DFT results

Li on Ga's site next to O on N's site in wurtzite GaN (P63mc) (charge 0, spin 1/2, about Cs symmetry, nucleus: N with 4 Ga at 1.95 Å, 3.0 Å from the atom with the most spin) was studied in DD-PBE0 on HSE06 geometries, where its isotropic ¹⁴N hyperfine coupling a equals 3.29 MHz, its axial ¹⁴N hyperfine coupling b (A∥ = a + 2b) equals 2.75 MHz, its quadrupole coupling eQVzz/h of ¹⁴N equals 0.34 MHz and its net spin on the atom (in its Voronoi cell) equals 0.048 electrons.

O on N's site next to Y on Al's site in wurtzite AlN (P63mc) (charge 0, spin 1/2, about C1 symmetry, nucleus: N with 4 Al at 1.86 to 1.91 Å, 1.91 Å from the atom with the most spin) was studied in HSE06 hybrid DFT (remark: this charge is never the stable one), where its isotropic ¹⁴N hyperfine coupling a equals 42.8 MHz, its axial ¹⁴N hyperfine coupling b (A∥ = a + 2b) equals 2.56 MHz, its quadrupole coupling eQVzz/h of ¹⁴N equals -0.25 MHz, its field-gradient asymmetry η equals 0.19, its net spin on the atom (in its Voronoi cell) equals 0.076 electrons and its net s spin on the atom (in its PAW sphere) equals 0.014 electrons.

Within DD-PBE0 on HSE06 geometries, the (B_N–B_N) defect complex in hexagonal BN (at the measured lattice, charge -1, spin 1/2, about Cs symmetry, nucleus: N with 3 B at 1.46 to 1.51 Å, 2.74 Å from the atom with the most spin, mean of 2 alike) is found to have an isotropic ¹⁴N hyperfine coupling a of 0.60 MHz, an axial ¹⁴N hyperfine coupling b (A∥ = a + 2b) of 0.57 MHz, a quadrupole coupling eQVzz/h of ¹⁴N of -0.30 MHz and a net spin on the atom (in its Voronoi cell) of 0.010 electrons.